{"formula": "Cr₆YGe₆(101̄1) surface", "sg": "P6/mmm, #191", "case": "11.6 Å film", "xc": "MACE-MPA-0 (machine-learned potential)", "γ_surf [J/m²]": 1.46}
{"formula": "ordered Hg₀.₅Zn₀.₅Se₀.₂₅Te₀.₇₅(112̄0) surface", "sg": "P3m1, #156", "case": "8.7 Å film", "xc": "HSEsol", "remark": "doubtful: it includes the strain energy of another functional's geometry", "γ_surf [J/m²]": 0.20}